Simulation summary

Compound, Space group, System, Functional, Remark, Result
Al4SbAs3, P-43m, -, DFT-r2SCAN, -, bulk elastic modulus 70 GPa
tetragonal LaC2(001) surface, -, film 6.5 angstroms in thickness, DFT (LDA), doubtful, workfunction 4.3 eV
tetragonal intermetallic Co4NiAl5, #83, "neutral aluminum vacancy (8-fold site), supercell size: 30 atoms", DFT-PBE, -, average nearest-neighbor outward relaxation at the defect site -0.010 Å; maximum host-atom displacement Δr_max 0.042 Å
monoclinic WMoS2Se2, #6, "nanosheet, 3L", r2SCAN+D3(BJ), -, energy of cleavage 0.5 J m-2
Sn2GeS2Se4, Cm, -, PET-MAD-S 1.6+D3(BJ) (machine-learned potential), -, volume 24 Å3/atom
trigonal GaAlNAs, #156, "zinc-for-gallium substitution, Zn doping level: 11.1%", DFT-PBEsol, -, lattice constant a 3.490 Å; cell length c 6.030 Å; mean dopant–nearest-neighbour distance 1.966 Å; relative change in volume per atom -0.990 %
monoclinic intermetallic CoCu5(001) surface, #10, film 6.2 angstroms in thickness, DFT-PBEsol, -, mean distance to the closest neighbouring atom 2.473 Å; slab thickness between the outermost nuclei 4.079 Å; minimum interatomic distance 2.473 Å
FeB-type TiSi(100) surface, #62, film 6.5 angstroms in thickness, DFT-r2SCAN, -, valence band maximum below the vacuum level 3.0 eV
tetragonal intermetallic TiRhCoAl(110) surface, #99, film 6.4 angstroms in thickness, DFT-PBEsol, -, density of states within about 0.2 eV of the Fermi energy 0.488 states/eV per atom
Sn2SSe3, Pc, "sheet, 2 layers", HSE06@PBE, -, theoretical lowest direct bandgap 1.558 eV
monoclinic Ge3SiO8, #12, "bismuth-for-germanium substitution (site 1 of 2), 1/9 substitution", DFT-PBEsol, -, lattice constant a 8.869 Å; b-axis lattice constant 5.799 Å; cell length c 4.448 Å; average distance from the dopant site to its 6 nearest neighbors 2.133 Å; relative change in volume per atom 4.902 %
C15 YIr2, Fd-3m, "Sc substituting for Y, 1 in 8", DFT-PBEsol, -, density of states within about 0.4 eV of the Fermi energy 0.764 states/eV per atom
monoclinic Si(001) surface, #12, "H-passivated thin film, t = 11.1 Å", PET-OMAD-S (machine-learned potential), -, surface energy referenced to the bulk and molecular H2 -0.024 J m-2
WMo2, Fmmm, "(100) surface, 4.7 Å film", DFT-PBE, -, workfunction 4.0 eV
monoclinic In2HfSiO7, #8, -, vdW-DF2, -, ΔHf -2.5 eV/atom
monoclinic intermetallic CoNiCu2, #8, -, DFT-PBE, -, lattice constant a 8.396 Å; b-axis lattice constant 2.500 Å; cell length c 8.806 Å; interaxial angle β in the conventional cell 99.31 °
CrMoCN, P3m1, -, PET-OMat-S (machine-learned potential), -, elastic constant C44 239.7 GPa; polycrystalline Poisson's ratio ν (Hill average) 0.234; longitudinal sound velocity vl (polycrystalline) 8.550 km/s; aggregate shear-wave velocity VS 5.042 km/s; Debye temperature from elastic constants 788.7 K
monoclinic HfZrO4 (hafnium zirconium oxide), #11, "(010) slab, film 5.4 angstroms in thickness", HSE06@PBE, -, theoretical lowest direct bandgap 4.999 eV
rhombohedral B2NP(11-20) surface, #160, film 4.3 angstroms in thickness, DFT-PBEsol, -, workfunction 5.5 eV
hexagonal CsCdBr3 (cesium cadmium bromide), #194, "(10-10) slab, film 13.2 angstroms in thickness", DFT-r2SCAN, -, mean distance to the closest neighbouring atom 2.975 Å; slab thickness between the outermost nuclei 11.18 Å; minimum interatomic distance 2.762 Å
Ba2YCu3O8, P4/mmm, "La substituting for Ba, 1 in 4", WC, -, density of states within about 0.4 eV of the Fermi energy 0.419 states/eV per atom
MoGe2, Pnma, "(100) surface, 9.5 Å film", MACE-MPA-0 (machine-learned potential), -, surface formation energy 1.5 J m-2
orthorhombic Ta2TiC3 (tantalum titanium carbide), #71, "(001) slab, film 14.1 angstroms in thickness", DFT-r2SCAN, -, density of states within about 0.2 eV of the Fermi energy 0.306 states/eV per atom
hexagonal NbPBr, #187, "neutral phosphorus on the niobium site (next to 6 P), (0001)-oriented, in-plane biaxial strain of -0.75%, supercell size 24 atoms", PBE+D3(BJ), -, average nearest-neighbor outward relaxation at the defect site 0.514 Å; maximum host-atom displacement Δr_max 0.542 Å
intermetallic AuCu, -, "(110)-oriented slab, ~10 Å thick, outermost Au replaced by Ti", DFT-PBEsol, doubtful, thickness between the outermost atoms 8.049 Å
rhombohedral BiSbTe3, #160, "nanosheet, 2L", PBEsol+D3(BJ), -, CBM effective mass 0.08 mₑ
tetragonal intermetallic NiIn2, #140, -, DFT-r2SCAN, doubtful, density of states within about 0.2 eV of the Fermi energy 0.438 states/eV per atom
hexagonal intermetallic Sc2In(10-10) surface, #194, film 17.3 angstroms in thickness, DFT-PBEsol, -, mean distance to the closest neighbouring atom 2.934 Å; slab thickness between the outermost nuclei 15.84 Å; minimum interatomic distance 2.816 Å
MgCdZn4O6, Cm, "neutral Cd-on-Zn antisite (site 2 of 4), 36-atom cell, from the pure elements", DFT-r2SCAN, doubtful: it includes the strain energy of another functional's geometry, defect formation energy 0.8 eV
monoclinic Ge2Sb2Se2TeS2, #8, -, DFT-PBE, -, volume 28 Å3/atom
Ti2CGe MAX phase, #194, "neutral titanium vacancy, supercell size: 32 atoms", DFT-PBEsol, -, density of states within about 0.4 eV of the Fermi energy 0.356 states/eV per atom
hexagonal MoSSe, #187, "antimony-for-selenium substitution (site 2 of 2), 1/12 substitution", r2SCAN+D3(BJ), -, ΔE_sub 2.2 eV